Q: What does r²SCAN+rVV10 give for triclinic C$_{13}$H$_{10}$CuN$_{2}$O$_{6}$ in P-1?
A: The mean atoms-in-molecules (AIM) charge on N is -1.32 e, the mean atoms-in-molecules (AIM) charge on H is 0.22 e, the mean atoms-in-molecules (AIM) charge on Cu is 1.19 e, the mean atoms-in-molecules (AIM) charge on C is 0.51 e and the mean atoms-in-molecules (AIM) charge on O is -1.22 e.

Q: What does r2SCAN meta-GGA give for monoclinic CaRhSi$_{4}$ in C2/m?
A: The 3d-projected local density of states at the Fermi level per eV per calcium atom is 0.18, the 4d-projected local density of states at the Fermi level per eV per rhodium atom is 0.35 and the 3p-projected local density of states at the Fermi level per eV per silicon atom is 0.24.